Compound  Space group  System  Theory  Median energy of optical excitations [eV]
BaO₇Sc₄  Pmn2₁  in the BaGa₄O₇ lattice  SG4  7.741